[VASP (PBE)] P in the Si(001) surface at a strain of +0.7% and As chemical potential Δμ = −0.2 eV: clearing potential Δμ_clear = -0.862 eV, distance to the nearest phase transition = 0.66 eV, energy of the segregated relative to the unsegregated state = -0.521 eV
[DFT-r2SCAN] Ti6CN6 (R-3), interstitial helium: binding energy of a single interstitial He atom = -1.02 eV, relaxation volume of one He interstitial = 2.3 Å3, change in total magnetic moment of the cell on adding one He atom = 0.00 Bohr magnetons